Calculated properties

| Formula | Space group | Case | Functional | Remark | Result |
|---|---|---|---|---|---|
| SrSn(PO4)2 | C2/c, #15 | O_i center | HSE | - | (-1/-2) thermodynamic transition level above the valence band edge 4.02 eV; (-1/-2) thermodynamic transition level below the conduction band edge 1.81 eV |
| Mg3Al14O24 | Cm, #8 | N_O center, Wyckoff position 2a (0.92, 0, 0.3) | HSE | - | (0/-1) thermodynamic transition level above the valence band edge 1.54 eV; (0/-1) thermodynamic transition level below the conduction band edge 4.89 eV |
| BeGeN2 | I-42d | interstitial Ge | HSE | - | (0/-1) thermodynamic transition level above the valence band edge 3.64 eV; (0/-1) thermodynamic transition level below the conduction band edge 0.82 eV |
| ordered Mg0.25Zn0.75O | Cm, #8 | H_i center | HSE | - | (+1/0) thermodynamic transition level above the valence band edge 3.02 eV; (+1/0) thermodynamic transition level below the conduction band edge 0.05 eV |
| Ge(SeO3)2 | P21/c | Tb on Ge's site | r2SCAN with HSE06 band edges | 4f levels left out | (0/-1) thermodynamic transition level above the valence band edge 1.33 eV; (0/-1) thermodynamic transition level below the conduction band edge 4.50 eV |
| Ca2Mg2GeSi | P4mm | Al on Mg's site | HSE | - | (+1/0) thermodynamic transition level above the valence band edge 0.48 eV; (+1/0) thermodynamic transition level below the conduction band edge 0.01 eV |
| CaC2O4 | Pmna, #53 | V_C center, 4h position, fractional coordinates 0, 0.43, 0.93 | r2SCAN with HSE06 band edges | - | (+1/0) thermodynamic transition level above the valence band edge 1.15 eV; (+1/0) thermodynamic transition level below the conduction band edge 3.78 eV; (0/-1) thermodynamic transition level above the valence band edge 3.92 eV; (0/-1) thermodynamic transition level below the conduction band edge 1.01 eV |
| beta-Si3N4 | P63/m | O on N's site next to P on Si's site | PBE0 | - | (+2/0) thermodynamic transition level above the valence band edge 2.18 eV; (0/-2) thermodynamic transition level above the valence band edge 4.91 eV |
| Si2ON2 | Cmc21 | O vacancy | r2SCAN with HSE06 band edges | further charges may be stable | (+2/0) thermodynamic transition level above the valence band edge 1.32 eV; (+2/0) thermodynamic transition level below the conduction band edge 5.29 eV; (0/-1) thermodynamic transition level above the valence band edge 5.72 eV; (0/-1) thermodynamic transition level below the conduction band edge 0.89 eV; (-1/-2) thermodynamic transition level above the valence band edge 6.44 eV; (-1/-2) thermodynamic transition level below the conduction band edge 0.16 eV |
| HfO2 | Pca21 | N on O's site next to Si on Hf's site | PBE0 | some electrons of N_O–Si_Hf(-2) may be the host's own | (-1/-2) thermodynamic transition level above the valence band edge 5.73 eV |
| sillimanite (Al2SiO5) | - | H_i center | HSE | - | (+1/-1) thermodynamic transition level above the valence band edge 4.57 eV; (+1/-1) thermodynamic transition level below the conduction band edge 2.50 eV |
| brannerite-type ZnV2O6 | - | N_O center, 4i Wyckoff site with reduced coordinates (0.31, 0, 0.43) | r2SCAN with HSE06 band edges | further charges may be stable | (+3/+2) thermodynamic transition level above the valence band edge 1.29 eV; (+3/+2) thermodynamic transition level below the conduction band edge 2.52 eV; (+2/+1) thermodynamic transition level above the valence band edge 1.80 eV; (+2/+1) thermodynamic transition level below the conduction band edge 2.01 eV; (+1/-1) thermodynamic transition level above the valence band edge 1.96 eV; (+1/-1) thermodynamic transition level below the conduction band edge 1.86 eV |